First-principles data

* LaLuS<sub>2</sub>F<sub>2</sub> in C2/m, no. 12: DFT (PBEsol) bulk elastic modulus 101 GPa
* WMoCoAl in F-43m: DFT (PBEsol) bulk elastic modulus 238 GPa
* CsCd4P3 in P4/mmm: DFT (PBEsol) bulk elastic modulus 33 GPa
* EuZn2GaSi in I4mm: DFT (r2SCAN) bulk elastic modulus 73 GPa
* Cs<sub>2</sub>AcLaSeS<sub>3</sub> in Pm, no. 6: DFT (PBEsol) bulk elastic modulus 37 GPa
* HfTi<sub>2</sub>Zn<sub>3</sub> in P4/mmm, no. 123: PET-OMat-S (machine-learned potential) bulk elastic modulus 112 GPa
* Hf<sub>2</sub>ZrCN<sub>2</sub> in P3m1, no. 156: hybrid DFT (HSE06) bulk elastic modulus 263 GPa
* aluminum orthoarsenate in F-43m, no. 216: DFT (PBEsol) bulk elastic modulus 107 GPa [observed: AlAsO4 (trigonal, P3121): bulk modulus = 36 GPa]
* LiCa<sub>2</sub>Mg<sub>3</sub>Au<sub>6</sub> in Cmmm, no. 65: MACE-MPA-0 (machine-learned potential) bulk elastic modulus 59 GPa
* BeCdGeS2O2 in C2: DFT (PBEsol) bulk elastic modulus 68 GPa
* Hf<sub>2</sub>N<sub>2</sub>AtBr in C2/c, no. 15: PET-MAD-S 1.6+D3(BJ) (machine-learned potential) bulk elastic modulus 36 GPa
* Y<sub>3</sub>PS<sub>2</sub> in Immm, no. 71: SevenNet-l3i5 (machine-learned potential) bulk elastic modulus 88 GPa